r²SCAN+rVV10 predicts that MoCl5 adsorbed on a full inhibitor layer of butanethiol (bound by BuSH → C4H9S* + H*; 3.6 per nm²), less one molecule per cell, on bare Si-Co-Si-terminated CoSi$_2$(111) surface (lateral cell area: 1.10 nm²) has a shortest chlorine–silicon distance, from the molecule to the surface of 2.23 Å, a z-position of the precursor Mo relative to the top heavy atom of the undisturbed layer of -3.8 Å and a Bader charge of the adsorbate of -1.75 e.